Simulation summary

Q: What does PBEsol (partly with r2SCAN force constants) + T-matrix and Boltzmann transport give for a Ni-on-Si substitution in beta-SiC (q = -1, S = 3/2, without phonon–carrier scattering, n_def = 1×10²⁰ cm⁻³) (remark: the same calculation in r2SCAN missed its lab check on dopants that give free carriers; leaves out scattering by the defect's spin or reorientation; may not be converged in the phonon mesh; from a small supercell, whose images affect the defect strongly)?
A: The lattice thermal conductivity at 300 K (with only the defect's mass change) is 293 W/(m K).